Calculated properties

| crystal | space group | case | theory | cleavage energy [J/m^2] |
|---|---|---|---|---|
| BiSbTe3 | R3m | sheet, 3 layers | PBE+D3(BJ) | 0.47 |